TiS (titanium monosulfide) (No. 194); PBE; lowest zone-center optical phonon frequency (negative if imaginary) 240.7 1/cm
rhombohedral germanium telluride, -1.2% uniaxial deformation along [0001]; RPBE; lowest zone-center optical phonon frequency (negative if imaginary) 96.46 1/cm